DFT results

We ran r²SCAN+rVV10 on BaAg2SnSe2S2 [C2] and found that its rms displacement of S along the a axis at 298 K is 0.125 Å, its root-mean-square displacement of sulfur atoms along b at 298 K is 0.118 Å and its root-mean-square displacement of sulfur along the c axis at 298 K is 0.114 Å. We ran r²SCAN+rVV10 shifted to the HSE06 gap on Ho2SiI2 [R-3m] (remark: 4f levels left out) and found that its direct absorption coefficient at 589 nm is 32 per μm. When Mg2NiCr3S8 [R-3m] is calculated with r²SCAN with spin–orbit coupling, the magnetocrystalline anisotropy energy per unit volume is -0.024 MJ/m³ and the E_MCA is -0.0097 meV per magnetic atom. When MnLu2Se4 spinel is calculated with r²SCAN with spin–orbit coupling, the magnetocrystalline anisotropy energy per unit volume is 0.017 MJ/m³.